Calculations on SnMo₂S₄Te₂ (Cm) with r²SCAN+rVV10 yield a V/N of 23.6 Å^3/atom.

Calculations on Fe₂Ni₁₂GaSn (I4/mmm) with DFT (PBEsol) yield an enthalpy of formation of -0.16 eV atom⁻¹.